Task: estimate the transition-state theory on rev-vdW-DF2//r²SCAN+rVV10 result for the reaction O-H* + MoF6 → O-MoF5* + HF at a full inhibitor layer of (dimethylamino)trimethylsilane (bound by SiMe3(NMe2) + H* → SiC3H9* + C2H7N; 2.8 per nm²), less one molecule per cell, on amorphous SiO2 surface with an OH density of 4.1 nm⁻² (1.45 nm² supercell, gas pressure 10 Pa) (remark: not checked against measurements; one patch of a glass that a learned potential made; the slab has a lower form; with estimated vibrations).
Answer: log10 of the net turnover frequency in s⁻¹ at 250 °C, neglecting competing reactions -7.6, log10 of the net turnover frequency in s⁻¹ at 400 °C, neglecting competing reactions -6.0 and log10 of the net turnover frequency in s⁻¹ at 550 °C, neglecting competing reactions -4.9